| Formula | Case | Functional | q_Hirshfeld(Mg) [e] | Hirshfeld charge of the cyclopentadienyl ligand [e] | Hirshfeld charge q(iPr) [e] |
|---|---|---|---|---|---|
| gaseous MgCp(iPr) | name: (cyclopentadienyl)(isopropyl)magnesium | ωB97X-D3(BJ) | 0.53 | -0.21 | -0.31 |